Simulation summary

## LaBiOSe2 (R-3m)
r2SCAN+rVV10 results
ΔE_f: -1.92 eV per atom

## LiAl2F7 (C2/c)
r2SCAN results
ΔE_f: -3.72 eV per atom